Within r²SCAN+rVV10, BiSc3Te2 in Cmcm is found to have a G of 40 GPa and an elastic modulus (E) of 100 GPa.
BCePt3 in P4mm was studied in r2SCAN, where its G equals 65 GPa and its elastic modulus (E) equals 175 GPa.
Within r2SCAN, B1 HfN is found to have a G of 164 GPa and an elastic modulus (E) of 413 GPa. In experiments on it, the shear modulus is 202 GPa (cubic) and the Young's modulus is 411 GPa (rock salt).
Within r²SCAN+rVV10, NiGeSb in Pbca is found to have a G of 70 GPa and an elastic modulus (E) of 173 GPa.
Within r2SCAN, HfN3RbTi in Cmcm is found to have a G of 74 GPa and an elastic modulus (E) of 192 GPa.
Within r2SCAN, FeCo5Ga4 in R-3m is found to have a G of 96 GPa and an elastic modulus (E) of 247 GPa.
Within r2SCAN, Al3CHf5 in P6_3/mcm is found to have a G of 83 GPa and an elastic modulus (E) of 204 GPa.
Within r2SCAN, Sr3ScCrO6 in R-3c is found to have a G of 74 GPa and an elastic modulus (E) of 186 GPa.
SnSb2Te3 in P3m1 was studied in r2SCAN, where its G equals 18 GPa and its elastic modulus (E) equals 45 GPa.
B24O48PtSc7 in P1 was studied in r2SCAN, where its G equals 28 GPa and its elastic modulus (E) equals 70 GPa.
Within r2SCAN, HfN2U in R-3m is found to have a G of 147 GPa and an elastic modulus (E) of 364 GPa.
Within r2SCAN, AgSb2Y in P4/nmm is found to have a G of 33 GPa and an elastic modulus (E) of 85 GPa.
TaPdPt2 in Pmmn was studied in LDA, where its G equals 108 GPa and its elastic modulus (E) equals 288 GPa.
Co7Ni3 in Amm2 was studied in r2SCAN, where its G equals 104 GPa and its elastic modulus (E) equals 269 GPa.
CGe3V5 in P6_3/mcm was studied in r2SCAN, where its G equals 108 GPa and its elastic modulus (E) equals 258 GPa.
BiBrO2Sn in I4mm was studied in r²SCAN+rVV10, where its G equals 27 GPa and its elastic modulus (E) equals 68 GPa.